Calculations on Sc2GeSe (space group R-3m, No. 166) with isotropic Eliashberg theory in r²SCAN yield an isotropic Eliashberg T_c of 0.0 K. With isotropic Eliashberg theory in r²SCAN, we obtain for Y6Ni2Pt (space group Immm, No. 71) an isotropic Eliashberg T_c of 0.6 K. Calculations on B2 RuAl (space group Pm-3m) with isotropic Eliashberg theory in r²SCAN yield an isotropic Eliashberg T_c of 0.2 K. Calculations on Ba2Ir5B4 (space group Fmmm, No. 69) with isotropic Eliashberg theory in PBEsol yield an isotropic Eliashberg T_c of 2.7 K. Calculations on TiVC2 (space group R-3m, No. 166) with isotropic Eliashberg theory in r²SCAN yield an isotropic Eliashberg T_c of 4.8 K. Calculations on Nb4V2Si5 (space group Ibam, No. 72) with isotropic Eliashberg theory in r²SCAN yield an isotropic Eliashberg T_c of 3.3 K. Calculations on Ca2PdCu2 (space group Immm, No. 71) with isotropic Eliashberg theory in r²SCAN yield an isotropic Eliashberg T_c of 0.0 K. With isotropic Eliashberg theory in r²SCAN, we obtain for Sr4GaSi3 (space group Pmm2, No. 25) an isotropic Eliashberg T_c of 0.0 K. With isotropic Eliashberg theory in PBEsol, we obtain for Ti4GeN2 (space group Cmcm, No. 63) an isotropic Eliashberg T_c of 0.0 K. With isotropic Eliashberg theory in r²SCAN, we obtain for inverse perovskite La3InO (spin-orbit: if heavy) an isotropic Eliashberg T_c of 0.0 K. As measured, La3InO (Pm-3m) has a superconducting temperature of 10 K (perovskite). With isotropic Eliashberg theory in r²SCAN, we obtain for NdRhGe3 (space group I4mm, No. 107) an isotropic Eliashberg T_c of 0.4 K. Calculations on Sc2TiN3 (space group P-3m1, No. 164) (spin-orbit: if heavy) with isotropic Eliashberg theory in r²SCAN yield an isotropic Eliashberg T_c of 0.4 K. Calculations on Sc5SbSe5 (space group Cm, No. 8) (spin-orbit: if heavy) with Eliashberg theory (on r²SCAN's linear response, with PBEsol's spin-orbit correction) yield an isotropic Eliashberg T_c of 0.0 K, an anisotropic Migdal–Eliashberg critical temperature T_c (r²SCAN, SOC-corrected where applicable) of 0.0 K, an electron-phonon coupling constant λ of 0.31, an ω_log (r2SCAN, with any SOC correction) of 19.0 meV, a γ (r2SCAN, with SOC correction if any) of 14.12 mJ/(mol K²) and a λ⟨ω²⟩ (r2SCAN, with any SOC correction) of 139 meV². With isotropic Eliashberg theory in r²SCAN, we obtain for Zn3Al2 (space group R-3m, No. 166) an isotropic Eliashberg T_c of 0.4 K. With isotropic Eliashberg theory in r²SCAN, we obtain for TiNbB2 (space group Amm2, No. 38) an isotropic Eliashberg T_c of 0.0 K. Calculations on Ni3Sn7 (space group Im-3m, No. 229) with isotropic Eliashberg theory in PBEsol yield an isotropic Eliashberg T_c of 2.0 K. Calculations on Sr8PdN4 (space group R-3m, No. 166) with isotropic Eliashberg theory in r²SCAN yield an isotropic Eliashberg T_c of 0.0 K. With isotropic Eliashberg theory in r²SCAN, we obtain for Rh4ZnSi2 (space group P4/mmm) an isotropic Eliashberg T_c of 0.0 K. With isotropic Eliashberg theory in r²SCAN, we obtain for PdAu7 (space group Fm-3m, No. 225) an isotropic Eliashberg T_c of 0.0 K. Calculations on SrLaGa3 (space group Cmcm, No. 63) with isotropic Eliashberg theory in r²SCAN yield an isotropic Eliashberg T_c of 1.0 K. With isotropic Eliashberg theory in r²SCAN, we obtain for Zr3AlO (space group Cmcm, No. 63) an isotropic Eliashberg T_c of 0.5 K. Calculations on Li3ZnAl2 (space group P21/m) with isotropic Eliashberg theory in r²SCAN yield an isotropic Eliashberg T_c of 0.0 K. Calculations on Ta2W5 (space group I4/mmm, No. 139) (spin-orbit: if heavy) with Eliashberg theory (on r²SCAN's linear response, with PBEsol's spin-orbit correction) yield an isotropic Eliashberg T_c of 0.0 K, an anisotropic Migdal–Eliashberg critical temperature T_c (r²SCAN, SOC-corrected where applicable) of 0.0 K, an electron-phonon coupling constant λ of 0.14, an ω_log (r2SCAN, with any SOC correction) of 18.1 meV, a γ (r2SCAN, with SOC correction if any) of 5.77 mJ/(mol K²) and a λ⟨ω²⟩ (r2SCAN, with any SOC correction) of 55 meV². Calculations on Ho3O2Se (space group P-3m1, No. 164) (spin-orbit: if heavy) with isotropic Eliashberg theory in r²SCAN yield an isotropic Eliashberg T_c of 6.6 K.